Relaxed structures from a DFT study of a free-standing 0.71 nm thick (0001) film of WC (P-6m2); 5 atomic layers, both faces W-terminated, with 6.8 O atoms/nm² adsorbed in an ordered layer on the top face

They can include metastable forms, forms that only their symmetry keeps from distorting, and reference structures, such as a clean host or a free molecule. Many lattices were held, and may come from another functional.

A film (4 C, 1 O and 6 W atoms), relaxed in PBEsol:
11
Lattice="4.3746 2.5257 0 -1.4582 2.5256 0 0 0 20.7" pbc="T T F"
W -1.45 2.53 7.547
W 1.466 2.53 7.546
C 1.464 0.846 8.888
C 2.92 3.37 8.888
W 0.003 0.001 10.33
W 1.462 2.528 10.332
C 1.463 0.844 11.699
C 2.922 3.37 11.753
W 0.02 0.011 13.115
W 1.413 2.498 13.161
O 1.495 4.229 14.313

A film (4 C, 1 O and 6 W atoms), relaxed in PBEsol:
11
Lattice="4.3746 2.5257 0 -1.4582 2.5256 0 0 0 20.7" pbc="T T F"
W 1.441 2.528 7.567
W 4.36 2.529 7.569
C 1.443 0.845 8.915
C 2.904 3.373 8.91
W 1.448 2.532 10.34
W 4.353 2.525 10.35
C 1.445 0.846 11.755
C 2.902 3.372 11.78
W 4.366 2.533 13.138
W 1.439 2.527 13.151
O 1.416 0.83 14.345

A film (4 C, 1 O and 6 W atoms), relaxed in r2SCAN:
11
Lattice="4.3746 2.5257 0 -1.4582 2.5256 0 0 0 20.7" pbc="T T F"
W 1.442 2.528 7.547
W 4.36 2.529 7.549
C 1.443 0.845 8.905
C 2.903 3.372 8.9
W 1.449 2.532 10.338
W 4.354 2.526 10.348
C 1.448 0.848 11.766
C 2.904 3.373 11.783
W 1.443 2.529 13.166
W 4.363 2.531 13.153
O 1.409 0.825 14.364
